Calculated properties

Task: estimate the DFT (PBEsol) result for Ta2ZrC3 (space group I4/mmm).
Answer: mean atomic volume 11.5 Å^3/atom